{"compound": "Cu2CoF6", "space_group": "Cc", "method": "r2SCAN+U", "stiffness coefficient c46 [GPa]": 4.8}
{"compound": "Na6GaP3", "space_group": "P-1", "method": "r2SCAN", "stiffness coefficient c45 [GPa]": 0.2, "stiffness coefficient c46 [GPa]": -2.6, "stiffness coefficient c56 [GPa]": 0.0}
{"compound": "Ba2GaBiP", "space_group": "P21/m", "method": "r2SCAN+rVV10", "stiffness coefficient c46 [GPa]": -2.4}
{"compound": "C7H5O2Cl", "space_group": "P21", "method": "r2SCAN+rVV10", "stiffness coefficient c11 [GPa]": 17.6, "stiffness coefficient c12 [GPa]": 9.4, "stiffness coefficient c13 [GPa]": 6.4, "stiffness coefficient c22 [GPa]": 20.8, "stiffness coefficient c23 [GPa]": 9.5, "stiffness coefficient c33 [GPa]": 43.5}
{"compound": "SrLa2Zn9", "space_group": "R-3m", "method": "r2SCAN", "stiffness coefficient c11 [GPa]": 77.4, "stiffness coefficient c12 [GPa]": 55.1, "stiffness coefficient c13 [GPa]": 46.4, "stiffness coefficient c33 [GPa]": 106, "stiffness coefficient c44 [GPa]": 30.6, "stiffness coefficient c14 [GPa]": -6.5}
{"compound": "YIrB4", "space_group": "Cmmm", "method": "r2SCAN", "stiffness coefficient c11 [GPa]": 539, "stiffness coefficient c12 [GPa]": 92.5, "stiffness coefficient c13 [GPa]": 99.9, "stiffness coefficient c22 [GPa]": 504, "stiffness coefficient c23 [GPa]": 128, "stiffness coefficient c33 [GPa]": 440}
{"compound": "SrSn3S4", "space_group": "Pm", "method": "r2SCAN+rVV10", "stiffness coefficient c46 [GPa]": 0.4}
{"compound": "Rh4ZnIn3", "space_group": "P4/mmm", "method": "r2SCAN", "stiffness coefficient c11 [GPa]": 258, "stiffness coefficient c12 [GPa]": 136, "stiffness coefficient c13 [GPa]": 137, "stiffness coefficient c33 [GPa]": 265, "stiffness coefficient c44 [GPa]": 90.3, "stiffness coefficient c66 [GPa]": 94.2}
{"compound": "PtAu", "space_group": "R-3m", "method": "r2SCAN", "stiffness coefficient c11 [GPa]": 314, "stiffness coefficient c12 [GPa]": 167, "stiffness coefficient c13 [GPa]": 165, "stiffness coefficient c33 [GPa]": 272, "stiffness coefficient c44 [GPa]": 27.4, "stiffness coefficient c14 [GPa]": -9.9}
{"compound": "BaRh4S8", "space_group": "C2/m", "method": "r2SCAN", "stiffness coefficient c44 [GPa]": 50.3, "stiffness coefficient c55 [GPa]": 68.5, "stiffness coefficient c66 [GPa]": 58.3, "stiffness coefficient c15 [GPa]": 6.0, "stiffness coefficient c25 [GPa]": 8.8, "stiffness coefficient c35 [GPa]": -4.3}
{"compound": "BiAsSe3", "space_group": "P21/m", "method": "r2SCAN+rVV10", "remark": "elastically unstable", "stiffness coefficient c46 [GPa]": -2.0}
{"compound": "WPd4Ag", "space_group": "Pmmm", "method": "r2SCAN", "stiffness coefficient c44 [GPa]": 96.6, "stiffness coefficient c55 [GPa]": 39.4, "stiffness coefficient c66 [GPa]": 103}